When a Mg-on-Zr substitution paired with a Nb-on-Zr substitution (Mg_Zr–Nb_Zr) in monoclinic zirconia (charge -2, spin 1/2, about C1 symmetry, nucleus: O with 1 Zr at 1.98 Å, 1 Nb at 1.99 Å and 1 Mg at 2.16 Å, 1.99 Å from the atom with the most spin) is calculated with PBEsol on HSE06 geometries, the Fermi contact hyperfine coupling a_iso of ¹⁷O is 4.72 MHz, the anisotropic ¹⁷O hyperfine coupling constant b (A∥ = a + 2b) is -3.26 MHz and the Voronoi spin population of the atom is 0.035 electrons. We ran DD-PBE0 on HSE06 geometries on an Al-on-Hf substitution paired with a Nb-on-Hf substitution (Al_Hf–Nb_Hf) in monoclinic hafnium oxide (charge +1, spin 1/2, about C1 symmetry, nucleus: O with 1 Al at 1.84 Å and 2 Hf at 2.04 to 2.14 Å, 2.65 Å from the atom with the most spin) (remark: a lower, rearranged state exists) and found that its Fermi contact hyperfine coupling a_iso of ¹⁷O is -8.25 MHz, its anisotropic ¹⁷O hyperfine coupling constant b (A∥ = a + 2b) is -7.96 MHz, its eQV_zz/h at the ¹⁷O nucleus is -1.17 MHz and its Voronoi spin population of the atom is 0.045 electrons. We ran DD-PBE0 on HSE06 geometries on a Ga-on-Al substitution paired with a Hf-on-Al substitution (Ga_Al–Hf_Al) in theta-alumina (charge 0, spin 1/2, on the Al site with 4 O at a mean 1.77 Å and the Al site with 6 O at a mean 1.93 Å, about C1 symmetry, nucleus: O with 1 Al at 1.79 Å, 1 Ga at 1.87 Å and 1 Hf at 2.02 Å, 2.02 Å from the atom with the most spin) (remark: this charge is never the stable one) and found that its Fermi contact hyperfine coupling a_iso of ¹⁷O is -72.2 MHz, its anisotropic ¹⁷O hyperfine coupling constant b (A∥ = a + 2b) is -14.7 MHz, its eQV_zz/h at the ¹⁷O nucleus is -2.38 MHz and its Voronoi spin population of the atom is 0.105 electrons. We ran PBEsol on HSE06 geometries on a Ga-on-Ge substitution paired with a Si-on-Ge substitution (Ga_Ge–Si_Ge) in tetragonal germanium dioxide (charge 0, spin 1/2, about Cs symmetry, nucleus: O with 3 Ge at 1.86 to 1.92 Å, 2.6 Å from the atom with the most spin, mean of 2 alike) and found that its Fermi contact hyperfine coupling a_iso of ¹⁷O is -1.14 MHz, its anisotropic ¹⁷O hyperfine coupling constant b (A∥ = a + 2b) is -5.09 MHz, its eQV_zz/h at the ¹⁷O nucleus is 7.36 MHz and its Voronoi spin population of the atom is 0.029 electrons. When a Cd-on-In substitution (Cd_In) in bixbyite indium oxide (charge +1, spin 1, on the In site with 6 O at a mean 2.19 Å, about C2 symmetry, nucleus: O with 3 In at 2.19 to 2.29 Å and 1 Cd at 2.36 Å, with the most spin, mean of 2 alike) is calculated with DD-PBE0 on HSE06 geometries (remark: a lower, rearranged state exists), the Fermi contact hyperfine coupling a_iso of ¹⁷O is -18.3 MHz, the anisotropic ¹⁷O hyperfine coupling constant b (A∥ = a + 2b) is -48.2 MHz, the eQV_zz/h at the ¹⁷O nucleus is -10.4 MHz and the Voronoi spin population of the atom is 0.623 electrons. When a Rh-on-Mg substitution (Rh_Mg) in B1 magnesium oxide (charge -1, spin 1, about Oh symmetry, nucleus: O with 5 Mg at 1.97 to 2.09 Å and 1 Rh at 2.28 Å, 2.28 Å from the atom with the most spin, mean of 6 alike) is calculated with PBEsol on HSE06 geometries, the Fermi contact hyperfine coupling a_iso of ¹⁷O is -31.0 MHz, the anisotropic ¹⁷O hyperfine coupling constant b (A∥ = a + 2b) is -5.96 MHz, the eQV_zz/h at the ¹⁷O nucleus is -1.30 MHz and the Voronoi spin population of the atom is 0.070 electrons. When a F-on-O substitution paired with an interstitial H atom (F_O–H_i) in hafnium silicate (I4_1/amd) (charge +1, spin 1/2, about C1 symmetry, nucleus: O with 1 Si at 1.61 Å and 2 Hf at 2.15 to 2.25 Å, 2.06 Å from the atom with the most spin) is calculated with r2SCAN on HSE06 geometries (remark: this charge is never the stable one; in a test radical the isotropic part was over 25% off the all-electron value), the Fermi contact hyperfine coupling a_iso of ¹⁷O is -50.2 MHz and the anisotropic ¹⁷O hyperfine coupling constant b (A∥ = a + 2b) is -15.5 MHz. We ran r2SCAN on HSE06 geometries on a Sr-on-Ga substitution (Sr_Ga) in monoclinic gallium oxide (charge +2, spin 3/2, on the Ga site with 6 O at a mean 2.00 Å, about Cs symmetry, nucleus: O with 3 Ga at 1.87 to 2.09 Å, 2.33 Å from the atom with the most spin, mean of 2 alike) (remark: a lower, rearranged state exists; a state with opposed spins is lower; the ground state is unsure; in a test radical the isotropic part was over 25% off the all-electron value) and found that its Fermi contact hyperfine coupling a_iso of ¹⁷O is -29.3 MHz and its anisotropic ¹⁷O hyperfine coupling constant b (A∥ = a + 2b) is -20.4 MHz. We ran r2SCAN on HSE06 geometries on a Co-on-Y substitution (Co_Y) in cubic yttrium oxide (Ia-3) (charge -2, spin 1, on the Y site with 6 O at a mean 2.28 Å, about C1 symmetry, nucleus: O with 4 Y at 2.24 to 2.30 Å, 3.74 Å from the atom with the most spin) (remark: in a test radical the isotropic part was over 25% off the all-electron value) and found that its Fermi contact hyperfine coupling a_iso of ¹⁷O is 2.77 MHz and its anisotropic ¹⁷O hyperfine coupling constant b (A∥ = a + 2b) is 0.42 MHz. We ran DD-PBE0 on HSE06 geometries on Ga on Ti's site next to a vacancy of O in rutile TiO2 (P42/mnm) (charge +2, spin 1/2, about C1 symmetry, nucleus: O with 2 Ti at 1.90 to 2.01 Å and 1 Ga at 1.95 Å, 2.68 Å from the atom with the most spin) and found that its Fermi contact hyperfine coupling a_iso of ¹⁷O is -2.86 MHz, its anisotropic ¹⁷O hyperfine coupling constant b (A∥ = a + 2b) is -4.33 MHz, its eQV_zz/h at the ¹⁷O nucleus is -3.15 MHz and its Voronoi spin population of the atom is 0.022 electrons. When Ga on Hf's site next to a vacancy of O in HfZrO4 (Pc) (polar orthorhombic phase, Hf and Zr in alternate (001) planes, charge -2, spin 1/2, on the O site with 2 Hf and 1 Zr at a mean 2.11 Å, about C1 symmetry, nucleus: O with 1 Hf at 2.02 Å, 1 Ga at 2.04 Å and 1 Zr at 2.15 Å, 4.19 Å from the atom with the most spin) is calculated with r2SCAN on HSE06 geometries (remark: in a test radical the isotropic part was over 25% off the all-electron value), the Fermi contact hyperfine coupling a_iso of ¹⁷O is -18.5 MHz and the anisotropic ¹⁷O hyperfine coupling constant b (A∥ = a + 2b) is -2.01 MHz. When an O-on-N substitution paired with an O-on-N substitution (O_N–O_N) in h-boron nitride (P6_3/mmc) (at the measured lattice, charge +1, spin 1/2, about Cs symmetry, nucleus: O with 3 B at 1.45 to 1.56 Å, part of the defect, 1.56 Å from the atom with the most spin, mean of 2 alike) is calculated with PBEsol on HSE06 geometries, the Fermi contact hyperfine coupling a_iso of ¹⁷O is -66.9 MHz, the anisotropic ¹⁷O hyperfine coupling constant b (A∥ = a + 2b) is -5.78 MHz, the eQV_zz/h at the ¹⁷O nucleus is 5.34 MHz and the Voronoi spin population of the atom is 0.050 electrons.